First-principles data

Within PBEsol, Fe3PbGe2 in P6/mmm is found to have a mass density of 9.608 g/cc, an average nearest-neighbour interatomic distance of 2.467 Å, a lattice constant a of 5.188 Å, a unit cell dimension c of 3.856 Å, a Ge–neighbour distance averaged over the 6 closest atoms of 2.441 Å and a Pb–neighbour distance averaged over the 6 closest atoms of 2.594 Å.